First-principles data

| Crystal | System | Functional | Result |
|---|---|---|---|
| alpha-quartz SiO$_2$ | Ge$_{\mathrm{Si}}$-B$_{\mathrm{Si}}$, charge 0, spin 1/2, about C1 symmetry, nucleus: O with 1 Ge at 1.77 Å, with the most spin | HSE06 | ¹⁷O isotropic hyperfine coupling constant -37.3 MHz; A$_{dip}$(¹⁷O) (A∥ = A$_{iso}$ + 2A_dip) -138 MHz; nuclear quadrupole coupling constant of ¹⁷O -14.9 MHz; asymmetry parameter η 0.78; site spin magnetisation (Voronoi-cell integration) 0.957 electrons; spin-up minus spin-down s occupation in the atom's PAW sphere 0.012 electrons |
| monoclinic HfO$_2$ | Ni$_{\mathrm{i}}$, charge +3, spin 1/2, about C1 symmetry, nucleus: O with 4 Hf at 2.15 to 2.27 Å, 2.62 Å from the atom with the most spin | PBEsol on HSE06 geometries | ¹⁷O isotropic hyperfine coupling constant -13.3 MHz; A$_{dip}$(¹⁷O) (A∥ = A$_{iso}$ + 2A_dip) -12.2 MHz; nuclear quadrupole coupling constant of ¹⁷O -2.17 MHz; site spin magnetisation (Voronoi-cell integration) 0.076 electrons |